amorphous InGaZnO<sub>4</sub> generated with a cooling rate of 3 K/ps, In atom (bonded to 4 O; to 5 O without the defect; 3.42 Å from the defect) at an O vacancy holding two H (charge 0; as two H on metals; the missing O was bonded to 1 In, 1 Ga and 2 Zn; nearest metals Ga at 1.9 Å, Zn at 2.2 Å, In at 2.4 Å, Zn at 2.5 Å and Ga at 3.5 Å); LAK on r²SCAN geometries (remark: such values missed their lab check, which had only other elements; a learned potential made the glass); C_Q (e²qQ/h) of ¹¹⁵In 178 MHz